At the GGA-PBEsol level, PbBi2HfO6 [R3] shows a bulk elastic modulus of 84 GPa.

At the MACE-MPA-0 (machine-learned potential) level, IrCu2 [P-62m] shows a bulk elastic modulus of 181 GPa.

At the GGA-PBEsol level, Ta2Nb2AsBi3 [Pmm2] shows a bulk elastic modulus of 134 GPa.

At the GGA-PBEsol level, RuCuAl [P4/nmm] shows a bulk elastic modulus of 194 GPa.

At the GGA-PBEsol level, CdGePBi [I212121] shows a bulk elastic modulus of 50 GPa.

According to GGA-PBEsol, MgIn2GeN4 [I-4] has a bulk elastic modulus of 145 GPa.

According to EAM (force field), Cu3AuAg8 [C2/m] has a bulk elastic modulus of 118 GPa.

At the GGA-PBEsol level, Ca8AgAu3 [P422] shows a bulk elastic modulus of 37 GPa.